DFT results

We ran SevenNet-0 (machine-learned potential) on Ba2ZrO2Se2 (I4/mmm) and found that its shear modulus (Hill average) is 21.25 GPa, its Young's modulus (Hill average) is 56.76 GPa, its elastic constant C11 is 139.0 GPa, its elastic constant C12 is 83.32 GPa, its elastic constant C13 is 22.20 GPa and its elastic constant C33 is 60.48 GPa.
When POCl3 (Pmn21) is calculated with MACE-MPA-0+D3(BJ) (machine-learned potential) (remark: doubtful: it relaxed to a cell whose proportions differ from the given one's by over 8%), the lowest optical phonon at the zone centre (negative if imaginary) is 24.76 cm⁻¹.
When MgInSnAs (P4mm) is calculated with TM, the volume is 22.7 Å³ per atom.
When intermetallic MgNbFeAl (F-43m) is calculated with r2SCAN, the Poisson's ratio (Hill average) is 0.304, the longitudinal speed of sound in a polycrystal is 6.462 km/s, the transverse speed of sound in a polycrystal is 3.427 km/s and the elastic Debye temperature is 468.9 K.
We ran mBEEF on Pb2HgTe2Cl2 (C2/m) (remark: doubtful: it includes the strain energy of another functional's geometry) and found that its formation energy is -0.62 eV per atom.
We ran rVV10 on CH3N3O2Se (P-1) and found that its volume is 11.8 Å³ per atom.
When FeGeAl (I4mm) is calculated with HSE06, the largest spin moment on one atom is 1.519 μB.
When lutetium aluminum gallium nitride (LuAl2GaN4) (Cmmm) is calculated with revTPSS, the electron effective mass is 0.36 electron masses.
We ran BEEF-vdW on palladium lead bromide (PdPbBr6) (R-3m) (remark: doubtful: the gap is so narrow that the bands may be inverted) and found that its hole mass (harmonic mean over directions) is 0.661 m_e.
We ran optB88-vdW on intermetallic Cr3Co (Pm-3n) and found that its density of states within about 0.2 eV of the Fermi level is 1.379 states/eV per atom, its spin polarisation near the Fermi level is -13.48 % and its largest spin moment on one atom is 0.678 μB.
When cubic YOH (F-43m) is calculated with LDA (VWN), the electron effective mass is 0.62 electron masses.
When lanthanum indium nitride (La3InN2) (P63/mmc) is calculated with PET-OMat-S (machine-learned potential), the formation energy is -1.06 eV per atom.